Calculated properties

cesium peroxide (CsO) (space group Cmce), (110) slab, d_slab = 13.3 Å; r2SCAN+D4; surface energy per unit area: 0.29 J/m2
Au2GeBi2 (space group P-1), (110) slab, d_slab = 7.7 Å; DFT-r2SCAN (remark: doubtful: it includes the strain energy of another functional's geometry); surface energy per unit area: 0.32 J/m2